Computed values

c-Si, complex formed by a boron substitutional and an indium substitutional, charge -1, spin 1/2, about C3v symmetry, nucleus: Si with 4 Si at 2.36 Å, 6.33 Å from the atom with the most spin, mean of 3 alike by PBEsol on HSE06 geometries (remark: the isotropic part lacks core polarization) → ²⁹Si isotropic hf coupling (Axx + Ayy + Azz)/3 -2.28 MHz, anisotropic ²⁹Si hyperfine constant b (A∥ = a + 2b) -1.54 MHz